Simulation summary

compound; symmetry; method; total magnetic moment per atom [μB/atom]
Ti2V5C4N3; R-3m; r2SCAN; 0.00